Computed values

W2CSe2 (R-3m); r2SCAN+D3(BJ); calculated density: 10.59 g/cm³; average nearest-neighbor distance: 2.344 Å; a: 3.343 Å; unit-cell parameter c: 26.14 Å; mean distance between the tungsten site and the 3 closest atoms: 2.172 Å
Ti3Ga (I4/mmm); DFT-r2SCAN; calculated density: 5.456 g/cm³; average nearest-neighbor distance: 2.757 Å; a: 3.898 Å; unit-cell parameter c: 8.544 Å; mean distance between the gallium site and the 12 closest atoms: 2.847 Å
Mn3Co4Zn (R-3m); DFT-r2SCAN; calculated density: 8.249 g/cm³; average nearest-neighbor distance: 2.462 Å; a: 4.049 Å; unit-cell parameter c: 19.82 Å; mean first-shell distance at the Mn site: 2.605 Å
AgCd2GaSe4 (I-42m); DFT-r2SCAN; calculated density: 5.556 g/cm³; average nearest-neighbor distance: 2.509 Å; a: 6.082 Å; unit-cell parameter c: 11.61 Å; mean nearest-neighbour (NN) distance of selenium for a coordination number of 4: 2.598 Å [expt.: AgCd2GaSe4 (orthorhombic wurtzite superstructure): density 5.763 g/cm³ (calculated from lattice parameters)]
TiHg (P4/nmm); DFT-r2SCAN; calculated density: 10.86 g/cm³; average nearest-neighbor distance: 2.894 Å; a: 2.947 Å; unit-cell parameter c: 8.754 Å; mean distance between the mercury site and the 12 closest atoms: 3.062 Å
K6Au2IBr3 (C2); DFT-r2SCAN; calculated density: 3.633 g/cm³; average nearest-neighbor distance: 3.305 Å; a: 8.226 Å; length of lattice vector b: 14.29 Å; unit-cell parameter c: 8.218 Å; β (conventional cell): 109.6 °
InAsS3 (C2/m); r2SCAN+D3(BJ); calculated density: 4.211 g/cm³; average nearest-neighbor distance: 2.439 Å; a: 18.91 Å; length of lattice vector b: 3.808 Å; unit-cell parameter c: 6.275 Å; β (conventional cell): 93.29 °
W4S2TeSe5 (Cm); r2SCAN+rVV10; calculated density: 8.859 g/cm³; average nearest-neighbor distance: 2.507 Å; a: 27.01 Å; length of lattice vector b: 3.294 Å; unit-cell parameter c: 5.698 Å; β (conventional cell): 102.2 °
CaScCu2Sn2 (P-3m1); DFT-r2SCAN; calculated density: 5.879 g/cm³; average nearest-neighbor distance: 2.766 Å; a: 4.473 Å; unit-cell parameter c: 7.329 Å; mean distance between the tin site and the 3 closest atoms: 2.604 Å
KCaI3 (R-3); DFT-HSE06; calculated density: 3.312 g/cm³; average nearest-neighbor distance: 3.220 Å; a: 8.237 Å; unit-cell parameter c: 23.54 Å; mean nearest-neighbour (NN) distance of iodine for a coordination number of 4: 3.362 Å [expt.: KCaI3 (Cmcm): density 3.81 g/cm³]
In3AuP4 (I-42m); DFT-r2SCAN; calculated density: 5.615 g/cm³; average nearest-neighbor distance: 2.469 Å; a: 5.734 Å; unit-cell parameter c: 11.97 Å; mean distance between the phosphorus site and the 4 closest atoms: 2.521 Å
Sn2Sc2Se5 (P-3m1); r2SCAN+rVV10; calculated density: 5.215 g/cm³; average nearest-neighbor distance: 2.794 Å; a: 4.011 Å; unit-cell parameter c: 16.51 Å; mean first-shell distance at the Se site: 2.861 Å
BaSr2Al4O9 (R-3m); DFT-PBEsol; calculated density: 5.232 g/cm³; average nearest-neighbor distance: 2.025 Å; a: 5.346 Å; unit-cell parameter c: 21.71 Å; mean distance between the aluminum site and the 6 closest atoms: 1.953 Å
BaCdO2 (P3121); DFT-r2SCAN; calculated density: 5.967 g/cm³; average nearest-neighbor distance: 2.254 Å; a: 6.150 Å; unit-cell parameter c: 7.181 Å; mean distance between the cadmium site and the 4 closest atoms: 2.184 Å
CsCdCl3 (P63/mmc); DFT-r2SCAN; calculated density: 3.799 g/cm³; average nearest-neighbor distance: 2.853 Å; a: 7.394 Å; unit-cell parameter c: 6.493 Å; mean distance between the cesium site and the 12 closest atoms: 3.806 Å
IrPd3In4 (P4/mmm); DFT-r2SCAN; calculated density: 11.68 g/cm³; average nearest-neighbor distance: 2.822 Å; a: 3.134 Å; unit-cell parameter c: 14.04 Å; mean first-shell distance at the In site: 2.944 Å
Sc2LaBiO6 (Cc); DFT-PBEsol; calculated density: 6.614 g/cm³; average nearest-neighbor distance: 2.108 Å; a: 9.873 Å; length of lattice vector b: 5.772 Å; unit-cell parameter c: 9.983 Å; β (conventional cell): 109.5 °
Ag2HgSiSe4 (I-42m); DFT-r2SCAN; calculated density: 6.100 g/cm³; average nearest-neighbor distance: 2.433 Å; a: 5.862 Å; unit-cell parameter c: 12.04 Å; mean distance between the silver site and the 4 closest atoms: 2.639 Å
Ba3Mg3Pd3ZnCd2 (Cm); DFT-r2SCAN; calculated density: 5.444 g/cm³; average nearest-neighbor distance: 2.852 Å; a: 8.207 Å; length of lattice vector b: 14.22 Å; unit-cell parameter c: 6.335 Å; β (conventional cell): 115.5 °
Mg6HgO7 (Immm); DFT-r2SCAN; calculated density: 5.362 g/cm³; average nearest-neighbor distance: 2.087 Å; a: 3.032 Å; length of lattice vector b: 4.303 Å; unit-cell parameter c: 21.76 Å; mean distance between the mercury site and the 6 closest atoms: 2.340 Å
Al6N2P3As (P3m1); DFT-r2SCAN; calculated density: 2.867 g/cm³; average nearest-neighbor distance: 2.152 Å; a: 3.641 Å; unit-cell parameter c: 18.05 Å; mean first-shell distance at the Al site: 2.237 Å
YZrInAl (P4mm); DFT-r2SCAN; calculated density: 5.859 g/cm³; average nearest-neighbor distance: 3.022 Å; a: 3.706 Å; unit-cell parameter c: 6.643 Å; mean distance between the zirconium site and the 8 closest atoms: 3.012 Å
AlSb (P63/mmc); DFT-r2SCAN; calculated density: 5.287 g/cm³; average nearest-neighbor distance: 2.860 Å; a: 4.112 Å; unit-cell parameter c: 6.382 Å; mean distance between the antimony site and the 6 closest atoms: 2.860 Å [expt.: AlSb (F-43m): density 4.26 g/cm³ (300 K)]
Sc3FeRh2 (P4/mmm); DFT-PBEsol; calculated density: 7.050 g/cm³; average nearest-neighbor distance: 2.703 Å; a: 3.143 Å; unit-cell parameter c: 9.456 Å; mean first-shell distance at the Sc site: 2.860 Å